With DFT-r2SCAN, we obtain for an O atom (neighbours Ga at 1.83 Å (which has 4 O), Ga at 1.84 Å (4 O), In at 2.46 Å (6 O); 2.91 Å from the defect) at an O vacancy (charge +1; the missing O was bonded to 3 Ga; nearest metals Ga at 1.6 Å, Ga at 1.8 Å, Ga at 2.1 Å, In at 3.1 Å and Ga at 3.6 Å) in amorphous In-Ga mixed oxide with a molar In-to-Ga ratio of 1:2 (remark: not checked against measurements; a learned potential made the glass; it may ionize in a larger cell; this form is never the stable one in HSE06) an isotropic ¹⁷O hyperfine coupling of -59.5 MHz, a principal ¹⁷O hyperfine value (smallest in size) of -49.1 MHz, a principal ¹⁷O hyperfine value (middle in size) of -49.3 MHz and a principal ¹⁷O hyperfine value (largest in size) of -80.1 MHz.

Calculations on an O atom (neighbours Zn at 2.09 Å (which has 5 O), Zn at 2.14 Å (5 O), In at 2.22 Å (6 O), In at 2.25 Å (5 O); 2.76 Å from the defect) at an O vacancy with one H 3.6 Å away (charge 0; as H on metal; the missing O was bonded to 3 In; the metals nearest to the vacant site are In at 2.0 Å, In at 2.0 Å, In at 2.7 Å, In at 3.4 Å and In at 3.5 Å) in amorphous In-Zn mixed oxide with a molar In-to-Zn ratio of 2:1 with HSE06 on r2SCAN geometries (remark: not checked against measurements; a learned potential made the glass; it may ionize in a larger cell; this form is never the stable one in HSE06) yield an isotropic ¹⁷O hyperfine coupling of -40.3 MHz, a principal ¹⁷O hyperfine value (smallest in size) of -31.1 MHz, a principal ¹⁷O hyperfine value (middle in size) of -31.6 MHz and a principal ¹⁷O hyperfine value (largest in size) of -58.3 MHz.

Calculations on an O atom (neighbours In at 2.11 Å (which has 5 O), In at 2.11 Å (4 O), In at 2.13 Å (6 O), Zn at 2.23 Å (3 O); 2.64 Å from the defect) at an O vacancy with one H 2.9 Å away (charge 0; as H on metal; the missing O was bonded to 3 In and 1 Zn; the metals nearest to the vacant site are In at 2.1 Å, In at 2.2 Å, Zn at 2.3 Å, In at 2.3 Å and In at 3.6 Å) in amorphous In-Ga-Zn oxide (In:Ga:Zn = 4:1:1) with HSE06 on r2SCAN geometries (remark: not checked against measurements; a learned potential made the glass; it may ionize in a larger cell; this form is never the stable one in HSE06) yield an isotropic ¹⁷O hyperfine coupling of -96.0 MHz, a principal ¹⁷O hyperfine value (smallest in size) of -87.0 MHz, a principal ¹⁷O hyperfine value (middle in size) of -88.0 MHz and a principal ¹⁷O hyperfine value (largest in size) of -112 MHz.

With HSE06 on r2SCAN geometries, we obtain for an O atom (neighbours Ga at 1.86 Å (which has 4 O), Ga at 1.93 Å (3 O), Ga at 1.94 Å (5 O); 2.71 Å from the defect) at an O vacancy holding one H (charge 0; as H on metal; the missing O was bonded to 2 Ga and 1 Zn; nearest metals Ga at 1.6 Å, Zn at 2.1 Å, Ga at 2.8 Å, Ga at 3.1 Å and Ga at 3.2 Å) in amorphous Ga-Zn mixed oxide with a molar Ga-to-Zn ratio of 5:1 (remark: not checked against measurements; a learned potential made the glass; this form is never the stable one in HSE06) an isotropic ¹⁷O hyperfine coupling of -109 MHz, a principal ¹⁷O hyperfine value (smallest in size) of -96.0 MHz, a principal ¹⁷O hyperfine value (middle in size) of -97.0 MHz and a principal ¹⁷O hyperfine value (largest in size) of -134 MHz.

With DFT-r2SCAN, we obtain for an O atom (neighbours Ga at 1.88 Å (which has 4 O), In at 2.11 Å (3 O), In at 2.23 Å (6 O), In at 2.47 Å (6 O); 3.99 Å from the defect) at an O vacancy holding one H (charge 0; as H on metal; the missing O was bonded to 2 In and 2 Ga; nearest metals Ga at 1.9 Å, Ga at 2.1 Å, In at 2.2 Å, In at 2.6 Å and Ga at 3.4 Å) in amorphous In-Ga oxide (In:Ga = 2:1) (remark: not checked against measurements; a learned potential made the glass; the structure isn't a minimum in HSE06; it may ionize in a larger cell; this form is never the stable one in HSE06) an isotropic ¹⁷O hyperfine coupling of -47.3 MHz, a principal ¹⁷O hyperfine value (smallest in size) of -38.7 MHz, a principal ¹⁷O hyperfine value (middle in size) of -38.9 MHz and a principal ¹⁷O hyperfine value (largest in size) of -64.4 MHz.

With LAK on r2SCAN geometries, we obtain for an O atom (neighbours Ga at 1.83 Å (which has 4 O), Zn at 1.99 Å (4 O), In at 2.08 Å (3 O); 3.24 Å from the defect) at an O vacancy holding one H (charge 0; as H on metal; the missing O was bonded to 1 Ga and 2 Zn; nearest metals Ga at 1.9 Å, Zn at 2.0 Å, Zn at 2.3 Å, In at 2.8 Å and Zn at 3.5 Å) in a-InGaZnO (In:Ga:Zn = 1:1:4) (remark: not checked against measurements; a learned potential made the glass; it may ionize in a larger cell; this form is never the stable one in HSE06) an isotropic ¹⁷O hyperfine coupling of -71.1 MHz, a principal ¹⁷O hyperfine value (smallest in size) of -59.3 MHz, a principal ¹⁷O hyperfine value (middle in size) of -59.7 MHz and a principal ¹⁷O hyperfine value (largest in size) of -94.3 MHz.

Calculations on an O atom (neighbours Zn at 2.00 Å (which has 3 O), Zn at 2.10 Å (4 O), In at 2.12 Å (3 O), In at 2.21 Å (6 O); 2.72 Å from the defect) at an O vacancy holding one H (charge 0; as H on metal; the missing O was bonded to 2 In and 2 Zn; nearest metals In at 1.9 Å, Zn at 2.2 Å, In at 2.3 Å, Zn at 2.3 Å and In at 3.3 Å) in a-InGaZnO (In:Ga:Zn = 4:2:3) with HSE06 on r2SCAN geometries (remark: not checked against measurements; a learned potential made the glass; this form is never the stable one in HSE06) yield an isotropic ¹⁷O hyperfine coupling of -35.0 MHz, a principal ¹⁷O hyperfine value (smallest in size) of -27.1 MHz, a principal ¹⁷O hyperfine value (middle in size) of -27.3 MHz and a principal ¹⁷O hyperfine value (largest in size) of -50.6 MHz.

Calculations on an O atom (neighbours Ga at 1.84 Å (which has 4 O), Ga at 1.91 Å (3 O), Zn at 1.98 Å (4 O); 2.77 Å from the defect) at an O vacancy holding one H (charge 0; as H on metal; the missing O was bonded to 2 Ga and 1 Zn; nearest metals Ga at 1.8 Å, Ga at 1.8 Å, Zn at 2.2 Å, Ga at 3.0 Å and Zn at 3.1 Å) in amorphous Ga-Zn oxide (Ga:Zn = 2:1) with DFT-r2SCAN (remark: not checked against measurements; a learned potential made the glass; this form is never the stable one in HSE06) yield an isotropic ¹⁷O hyperfine coupling of -75.6 MHz, a principal ¹⁷O hyperfine value (smallest in size) of -65.1 MHz, a principal ¹⁷O hyperfine value (middle in size) of -65.3 MHz and a principal ¹⁷O hyperfine value (largest in size) of -96.4 MHz.

With LAK on r2SCAN geometries, we obtain for an O atom (neighbours Zn at 1.90 Å (which has 3 O), Zn at 1.93 Å (3 O), Zn at 1.99 Å (4 O), Zn at 2.08 Å (4 O); H at 2.29 Å; 1.85 Å from the defect) at an O vacancy with one H 4.0 Å away (charge 0; as H on metal; the missing O was bonded to 1 Ga and 3 Zn; the metals nearest to the vacant site are Zn at 1.6 Å, Zn at 1.7 Å, Zn at 1.8 Å, Zn at 3.5 Å and Zn at 3.5 Å) in amorphous In-Ga-Zn oxide (In:Ga:Zn = 1:3:6) (remark: not checked against measurements; a learned potential made the glass; this form is never the stable one in HSE06) an isotropic ¹⁷O hyperfine coupling of -48.2 MHz, a principal ¹⁷O hyperfine value (smallest in size) of -29.3 MHz, a principal ¹⁷O hyperfine value (middle in size) of -29.7 MHz and a principal ¹⁷O hyperfine value (largest in size) of -85.6 MHz.

Calculations on an O atom (neighbours Ga at 1.88 Å (which has 4 O), Zn at 2.01 Å (3 O), Zn at 2.06 Å (4 O), Zn at 2.10 Å (4 O); 2.31 Å from the defect) at an O vacancy holding one H (charge 0; as H on metal; the missing O was bonded to 2 Ga and 1 Zn; nearest metals Zn at 1.6 Å, Ga at 2.0 Å, Ga at 2.6 Å, Ga at 3.2 Å and Zn at 3.2 Å) in amorphous Ga-Zn mixed oxide with a molar Ga-to-Zn ratio of 1:2 with HSE06 on r2SCAN geometries (remark: not checked against measurements; a learned potential made the glass; it may ionize in a larger cell; this form is never the stable one in HSE06) yield an isotropic ¹⁷O hyperfine coupling of -72.4 MHz, a principal ¹⁷O hyperfine value (smallest in size) of -58.6 MHz, a principal ¹⁷O hyperfine value (middle in size) of -59.2 MHz and a principal ¹⁷O hyperfine value (largest in size) of -99.4 MHz.

With LAK on r2SCAN geometries, we obtain for an O atom (neighbours Zn at 1.91 Å (which has 4 O), Ga at 1.92 Å (4 O), In at 2.11 Å (3 O); 2.08 Å from the defect) at an O vacancy with one H 4.1 Å away (charge 0; as H on metal; the missing O was bonded to 1 In and 2 Ga; the metals nearest to the vacant site are In at 1.7 Å, Ga at 2.3 Å, Zn at 2.3 Å, Zn at 3.8 Å and Ga at 3.8 Å) in low-density a-InGaZnO4 (ρ = 4.75 g/cm³) (remark: not checked against measurements; a learned potential made the glass; this form is never the stable one in HSE06) an isotropic ¹⁷O hyperfine coupling of -81.0 MHz, a principal ¹⁷O hyperfine value (smallest in size) of -68.0 MHz, a principal ¹⁷O hyperfine value (middle in size) of -69.0 MHz and a principal ¹⁷O hyperfine value (largest in size) of -107 MHz.

With LAK on r2SCAN geometries, we obtain for an O atom (neighbours Zn at 1.86 Å (which has 2 O), Zn at 1.92 Å (4 O), Zn at 1.92 Å (4 O); 3.04 Å from the defect) at an O vacancy holding one H (charge 0; as H on metal; the missing O was bonded to 1 Ga and 3 Zn; nearest metals Zn at 1.6 Å, Ga at 1.9 Å, Zn at 2.3 Å, Zn at 2.3 Å and Ga at 3.2 Å) in amorphous Ga-Zn mixed oxide with a molar Ga-to-Zn ratio of 1:5 (remark: not checked against measurements; a learned potential made the glass; it may ionize in a larger cell; this form is never the stable one in HSE06) an isotropic ¹⁷O hyperfine coupling of -57.5 MHz, a principal ¹⁷O hyperfine value (smallest in size) of -49.8 MHz, a principal ¹⁷O hyperfine value (middle in size) of -50.2 MHz and a principal ¹⁷O hyperfine value (largest in size) of -72.6 MHz.

With LAK on r2SCAN geometries, we obtain for an O atom (neighbours Zn at 1.88 Å (which has 3 O), In at 2.04 Å (3 O), In at 2.15 Å (6 O); 2.84 Å from the defect) at an O vacancy holding one H (charge 0; as H on metal; the missing O was bonded to 1 In, 1 Ga and 1 Zn; nearest metals Ga at 2.0 Å, In at 2.1 Å, Zn at 2.5 Å, Zn at 3.3 Å and Zn at 3.7 Å) in a-InGaZnO (In:Ga:Zn = 5:1:6) (remark: not checked against measurements; a learned potential made the glass; it may ionize in a larger cell; this form is never the stable one in HSE06) an isotropic ¹⁷O hyperfine coupling of -23.0 MHz, a principal ¹⁷O hyperfine value (smallest in size) of -12.4 MHz, a principal ¹⁷O hyperfine value (middle in size) of -13.0 MHz and a principal ¹⁷O hyperfine value (largest in size) of -43.4 MHz.

Calculations on an O atom (neighbours Ga at 1.87 Å (which has 4 O), In at 2.09 Å (4 O), In at 2.15 Å (5 O); 2.56 Å from the defect) at an O vacancy with one H 3.0 Å away (charge 0; as H on metal; the missing O was bonded to 2 In, 1 Ga and 1 Zn; the metals nearest to the vacant site are In at 1.9 Å, In at 2.0 Å, In at 2.6 Å, In at 2.9 Å and In at 3.4 Å) in a-InGaZnO (In:Ga:Zn = 2:3:1) with HSE06 on r2SCAN geometries (remark: not checked against measurements; a learned potential made the glass; the structure isn't a minimum in HSE06; this form is never the stable one in HSE06) yield an isotropic ¹⁷O hyperfine coupling of -64.2 MHz, a principal ¹⁷O hyperfine value (smallest in size) of -49.8 MHz, a principal ¹⁷O hyperfine value (middle in size) of -49.9 MHz and a principal ¹⁷O hyperfine value (largest in size) of -92.8 MHz.